Computed values

Zr2VWMn4 [R-3m] / DFT-PBEsol / electronic density of states near the Fermi level (within about 0.2 eV): 0.627 states/eV per atom